Computed values

Compound	Symmetry	Functional	Volume [A^3/atom]
K4Ag3O4	I4/mmm	DFT (r2SCAN)	22.2